First-principles data

* step in which adsorbed MoO2F2 and adsorbed Al react to give adsorbed MoO2F and adsorbed AlF on Mo(110): RPBE//rev-vdW-DF2 (remark: this method puts whole depositions too far uphill) ΔEr (each adsorbed species calculated separately) -1.11 eV
* the reaction CH2C* + O* → CHC* + OH* on Ru(0001): optB88-vdW//rev-vdW-DF2 (remark: not checked against measurements) ΔEr (each adsorbed species calculated separately) 0.73 eV
* amorphous SiO2 with 4.1 OH groups per square nanometer, reaction O-H* + O-SiH2(NEt2)* → (O)2SiH2* + HNEt2 (later ligand exchange; following O-H* + SiH2(NEt2)2 → O-SiH2(NEt2)* + HNEt2; the grafted Si is bonded to one O of the surface), 1.45 nm² supercell: RPBE//r2SCAN+rVV10 (remark: not checked against measurements; one patch of a glass that a learned potential made) reaction energy to infinitely separated products (best site among those sampled) -1.01 eV